Simulation summary

A surface N atom (bonded to H and Si, and to Ir of the adsorbate; accepting an H bond from N; 0.2 Å above the adsorbate-free surface's top heavy atom) beside the adsorbed product of the step N-H* + Ir(acac)3 → N-Ir(acac)2* + Hacac on β-Si3N4(0001) with 6.0 NH2 and 6.0 NH per nm² (coverage 0.67 per nm²) was studied in HSE06 ΔSCF on r2SCAN+rVV10 geometries (remark: its lab check passed, but had no case like this; the product may have lower forms), where its N 1s XPS peak position on a binding-energy scale zeroed at the adsorbate-free surface's vacuum level and calibrated with one measured line equals 400.24 eV and its EB(N 1s) − EB(substrate N 1s) equals -0.19 eV.